Simulation summary

## the reaction Al(N(CH3)2)2F* → Al(N(CH3)2)F* + N(CH3)2* on Al-terminated Ni2Al3(10-11)
RPBE//rev-vdW-DF2 results
remark: this method puts whole depositions too far uphill
reaction energy relative to isolated adsorbed species, without coadsorbate interactions: 0.05 eV

## cleavage of the Ti–O bond by HBr in water for the Ti(OH)<sub>3</sub>-OTi(OH)<sub>3</sub> cluster model of TiO<sub>2</sub>, 3 further explicit waters, etchant at 1 mol/L, its parts already together, a path on which the metal first binds the new group
r2SCAN-D4/SMD//B3LYP-D4 results
remark: this method missed its lab check; the change with temperature is unreliable; rough, as its top isn't a saddle; the metal has fewer neighbors than in many solids, so may react far more easily than its film; the metal may hold too few waters; ωB97M-V's barriers on metals are below measured ones; forms with a further bridge, which can be much lower, were left out
log10 of the per-bond transition state theory rate in s⁻¹ at 80 °C with 1 M preformed etchant complex: 4.6